compound & symmetry & method & result \\
\hline
monoclinic Cr$_2$PtP & C2 & DFT-PBE & magnetic moment per atom 0.00 Bohr magnetons per atom \\
monoclinic ordered WS$_{1.5}$Se$_{0.5}$ & Cm & HSE06@PBE & calculated band gap 1.31 eV \\